Simulation summary

[GGA-PBE] In₂Al₃N₅ in R-3m: calculated min. direct gap = 2.113 eV